Task: estimate the r2SCAN+D4 result for GeO(SO4) [C2/c].
Answer: ΔHf -1.5 eV atom⁻¹